Computed values

tetragonal Mg2ScZn intermetallic (space group I4/mmm)
functional: MACE-MPA-0 (machine-learned potential)
remark: without LO-TO splitting
highest optical phonon frequency at Γ: 228 cm-1

monoclinic CsHSe (space group P21/m)
functional: MACE-MPA-0 (machine-learned potential)
remark: without LO-TO splitting
highest optical phonon frequency at Γ: 2277 cm-1

Nb2Ni (space group I4/mcm)
functional: PBEsol
remark: without LO-TO splitting
highest optical phonon frequency at Γ: 318 cm-1

cubic YRhPdZn intermetallic (space group F-43m)
functional: SevenNet-l3i5 (machine-learned potential)
remark: without LO-TO splitting
highest optical phonon frequency at Γ: 186 cm-1

orthorhombic Pt5Ag intermetallic (space group Cmmm)
functional: PET-OMAD-S (machine-learned potential)
remark: without LO-TO splitting
highest optical phonon frequency at Γ: 201 cm-1

rhombohedral FeCo2Ni4 intermetallic (space group R3m)
functional: PBEsol
remark: without LO-TO splitting
highest optical phonon frequency at Γ: 305 cm-1

Ti4Ir3 (space group P-1)
functional: PBEsol
remark: without LO-TO splitting
highest optical phonon frequency at Γ: 317 cm-1

tetragonal YCuOSe (space group P4/nmm)
functional: PBEsol
remark: without LO-TO splitting
highest optical phonon frequency at Γ: 525 cm-1

orthorhombic Zr2Co2Al intermetallic (space group Immm)
functional: EAM (force field)
remark: without LO-TO splitting
highest optical phonon frequency at Γ: 344 cm-1

orthorhombic Ca2MgNi2 intermetallic (space group Immm)
functional: PBEsol
remark: without LO-TO splitting
highest optical phonon frequency at Γ: 260 cm-1

orthorhombic lanthanum aluminum germanide (LaAlGe2) (space group Cmcm)
functional: PBEsol
remark: without LO-TO splitting
highest optical phonon frequency at Γ: 327 cm-1

Ru2PtNiAl4 (space group P4mm)
functional: MACE-MPA-0 (machine-learned potential)
remark: without LO-TO splitting
highest optical phonon frequency at Γ: 356 cm-1

monoclinic palladium silver fluoride (PdAgF4) (space group P21/c)
functional: PBEsol
remark: without LO-TO splitting
highest optical phonon frequency at Γ: 514 cm-1

tetragonal Fe2CuAl3 intermetallic (space group P4/mmm)
functional: MACE-MPA-0 (machine-learned potential)
remark: without LO-TO splitting
highest optical phonon frequency at Γ: 301 cm-1

orthorhombic Ti4FeNi intermetallic (space group Cmmm)
functional: PBEsol
remark: without LO-TO splitting
highest optical phonon frequency at Γ: 323 cm-1

rhombohedral sodium hafnium iodide (Na2HfI6) (space group R-3)
functional: PET-OMat-S+D3(BJ) (machine-learned potential)
remark: without LO-TO splitting
highest optical phonon frequency at Γ: 167 cm-1

rhombohedral TiW6 intermetallic (space group R-3)
functional: EAM (force field)
remark: without LO-TO splitting
highest optical phonon frequency at Γ: 285 cm-1

La5PAs4 (space group Immm)
functional: PBEsol
remark: without LO-TO splitting
highest optical phonon frequency at Γ: 233 cm-1

rhombohedral Mg2Pd3Sn2 intermetallic (space group R3m)
functional: PET-OMat-S (machine-learned potential)
remark: without LO-TO splitting
highest optical phonon frequency at Γ: 250 cm-1

tetragonal Sr2PdIn2Sn4 intermetallic (space group I4/mmm)
functional: SevenNet-l3i5 (machine-learned potential)
remark: without LO-TO splitting
highest optical phonon frequency at Γ: 185 cm-1

Pd8Zn3P2 (space group Cmmm)
functional: PET-OMAD-S (machine-learned potential)
remark: doubtful: it relaxed to a cell whose proportions differ from the given one's by over 8%; without LO-TO splitting
highest optical phonon frequency at Γ: 325 cm-1

monoclinic Fe2Pt2PdNi2 intermetallic (space group C2/m)
functional: MACE-MPA-0 (machine-learned potential)
remark: without LO-TO splitting
highest optical phonon frequency at Γ: 219 cm-1

trigonal indium zinc vanadium fluoride (InZnVF6) (space group P312)
functional: PET-OMat-S (machine-learned potential)
remark: without LO-TO splitting
highest optical phonon frequency at Γ: 468 cm-1

tetragonal LaPdCuSn2 intermetallic (space group P4/nmm)
functional: PBEsol
remark: without LO-TO splitting
highest optical phonon frequency at Γ: 207 cm-1